Simulation summary

Crystal; Space group; System; Theory; Result
Fe3Pt2Ni; C2/m; -; DFT-HSE06; calculated band gap 0.0 eV
(11-20)-oriented CsSmS2 surface; R-3m; 6.2 Å thick film; DFT-PBEsol; "spin polarisation near the Fermi level 99.98 %; largest spin moment on one atom 5.307 μB"
Be4B; P4/nmm; (100) surface, 8.3 Å film; DFT-PBEsol; work function 5.0 eV
Cu2HgBr3I; P1; neutral copper-site vacancy (V_Cu) (site 1 of 2), simulation box of 35 atoms; GFN1-xTB (tight binding); "calculated widest gap near the Fermi level 2.916 eV; calculated gap between filled and empty levels 0.000 eV"
AgInSe2; R-3m; lead incorporated on the silver sublattice (Pb_Ag), with 25% lead; DFT-HSE06; calculated gap between filled and empty levels 0.000 eV
LiAlP2S6; C2/c; ultrathin sheet, 2 ML; HSEsol; calculated band gap 3.8 eV
YRu2Zn2C; P4/mmm; P substituting for C, 1 in 4; DFT-HSE06; substitution energy -1.6 eV
stannite Cu2HgSnSe4; I-42m; hafnium incorporated on the tin sublattice (Hf_Sn), 1/4 substitution; DFT-PBEsol; substitution energy -1.6 eV